DFT results

Calculations on substitutional P on the O site (P_O) (site 1 of 3) in LaMoO4F (C2/m) (1 in 16) with SCAN+rVV10 yield a net spin moment of the cell of 1.001 μB and a largest spin moment on one atom of 0.357 μB.

With DFT-r2SCAN, we obtain for a neutral Mo vacancy in TaNbMoP3 (Cm) (36-atom cell) a density of states within about 0.4 eV of the Fermi level of 0.340 states/eV per atom.